Simulation summary

Q: What does PET-MAD-S 1.6+D3(BJ) (machine-learned potential) give for Al3GaN4 (space group P3m1) (-0.8% uniaxial strain along [0001])?
A: The lowest optical phonon at the zone centre (negative if imaginary) is 137.1 cm⁻¹.

Task: estimate the r2SCAN result for ZnMg (space group P-6m2) (+1.5% biaxial strain in the (0001) plane, other dimensions held).
Answer: lowest optical phonon at the zone centre (negative if imaginary) 137.4 cm⁻¹

Task: estimate the Tersoff (force field) result for SiGe (space group P3m1) (+1.5% uniaxial strain along [0001], other dimensions held).
Answer: lowest optical phonon at the zone centre (negative if imaginary) 56.47 cm⁻¹

Q: What does MACE-MPA-0 (machine-learned potential) give for AgNa3O (space group Pm-3m) (-0.8% biaxial strain in the (001) plane)?
A: The lowest optical phonon at the zone centre (negative if imaginary) is 80.40 cm⁻¹.

Task: estimate the PBEsol result for LuAP (space group R3c) (-0.8% biaxial strain in the (0001) plane).
Answer: lowest optical phonon at the zone centre (negative if imaginary) 108.2 cm⁻¹, mean electronic relative permittivity 4.170, long-wavelength refractive index (mean over directions) 2.042 and birefringence (extraordinary less ordinary index) -0.037
In the lab, unstrained LuAlO3 (Pnma) shows a refractive index of 1.94 (298 K, Ce-activated).

Q: What does PBE give for Zn3MgO4 (space group Amm2) (-2% uniaxial strain along [010])?
A: The lowest optical phonon at the zone centre (negative if imaginary) is 58.93 cm⁻¹.

Q: What does GFN1-xTB (tight binding) give for In2PAs (space group P-4m2) (+3% uniaxial strain along [001])?
A: The lowest optical phonon at the zone centre (negative if imaginary) is 36.41 cm⁻¹.

Task: estimate the PBEsol result for a two-dimensional structure of germanium diselenide (+0.8% biaxial strain in its plane).
Answer: lowest optical phonon at the zone centre (negative if imaginary) 97.39 cm⁻¹